Crystal  Space group  Theory  Remark  Formation energy referenced to the Fm-3m phases of PtIn2 and PtMg2 [meV/atom]
PtMgIn  F-43m  HSE06 hybrid DFT  doubtful  -38.09